Computed values

When Ru$_2$SiTi (space group Fm$\bar{3}$m) is calculated with r²SCAN shifted to the HSE06 gap, the 589 nm absorption coefficient due to k-conserving transitions is 14 per μm and the maximum theoretical PV efficiency for a 0.5-micrometer-thick absorber (direct absorption only) is 15.1 %.

We ran r²SCAN+U+rVV10 shifted to the HSE06 gap on Cl$_8$FeTl$_5$ (space group F$\bar{4}$3m) and found that its 589 nm absorption coefficient due to k-conserving transitions is 0.00 per μm and its maximum theoretical PV efficiency for a 0.5-micrometer-thick absorber (direct absorption only) is 13.8 %.

When AgCr$_4$GaS$_8$ (space group F$\bar{4}$3m) is calculated with r²SCAN shifted to the HSE06 gap, the 589 nm absorption coefficient due to k-conserving transitions is 1.3 per μm and the maximum theoretical PV efficiency for a 0.5-micrometer-thick absorber (direct absorption only) is 21.7 %.

When pyrochlore Ca$_2$O$_7$Ru$_2$ is calculated with r²SCAN shifted to the HSE06 gap, the 589 nm absorption coefficient due to k-conserving transitions is 44 per μm and the maximum theoretical PV efficiency for a 0.5-micrometer-thick absorber (direct absorption only) is 26.0 %.